Simulation summary

| Compound | Symmetry | Method | Modulus of rigidity [GPa] | Young's modulus [GPa] |
|---|---|---|---|---|
| magnesium mercury telluride (Mg2HgTe3) | Cmc2_1 | r2SCAN+rVV10 | 13 | 34 |
| lutetium scandium hafnium nitride (Lu7ScHf6N14) | P1 | r²SCAN | 177 | 422 |
| scandium titanium niobium nitride (ScTi5NbN7) | R-3m | GGA-PBEsol | 198 | 485 |
| yttrium zirconium germanide (YZrGe2) | Pmn2_1 | r2SCAN+rVV10 | 58 | 147 |
| PtSn4 intermetallic | P3_121 | r²SCAN | 30 | 80 |
| Y2Hf3 intermetallic | Cmcm | r²SCAN | 35 | 89 |
| barium monogermanide (BaGe) | P2_1/c | r²SCAN | 14 | 36 |
| ordered Ge0.5Si0.5SbAs | Pbam | r²SCAN | 14 | 34 |